Heusler AlPd2Sc, (111) surface plane, terminated by half a plane of Pd, with Sc beneath and, on the other side, terminated by half a plane of Pd, with Al beneath by r2SCAN meta-GGA => mean specific surface energy 1.62 J/m^2, azimuthally averaged mean surface stress (tensile > 0) 1.5 N/m
ZnCdGe2P4 (I-4), point defect V_Cd by r2SCAN with HSE06 band edges => number of unpaired electrons (q = +1) 1, number of unpaired electrons (q = 0) 0.00, number of unpaired electrons (q = -2) 0.00
AuY4Te3 (Cmmm), (201) surface plane, Y-terminated, with Y2AuTe3 beneath by r2SCAN+rVV10 => surface energy σ 0.72 J/m^2
AlInN2 (I-42d), (110) surface plane, N-terminated, with InAl beneath, from the bulk band edges by HSE06 hybrid DFT => conduction band minimum below the vacuum level 3.74 eV
vacancy-ordered double perovskite cesium hexabromotellurate(IV) (Fm-3m), (331) surface plane, terminated by 2 Br (out of CsBr3), with CsBr (out of CsBr3) and Te beneath, from the bulk band edges by r2SCAN+rVV10 => conduction band minimum below the vacuum level 4.29 eV
NiMgSc (Cmcm), (010) surface plane, Mg-terminated, with Sc beneath by r2SCAN meta-GGA => mean tensile surface stress (τ_11 + τ_22)/2 0.4 N/m
Zn3CaO4 (Cm), point defect F_O, 2a (0.57, 0, 0.25) by r2SCAN with HSE06 band edges => trap level E_t − E_v (+/0) 2.98 eV, trap depth E_c − E_t (+/0) 0.04 eV
Ti2AlO5 (Cmcm), (001) surface plane, terminated by half a plane of AlO, with O beneath by r2SCAN meta-GGA => displacement of surface aluminum atoms away from the middle of the slab -0.26 angstrom, displacement of surface oxygen atoms away from the middle of the slab 0.02 angstrom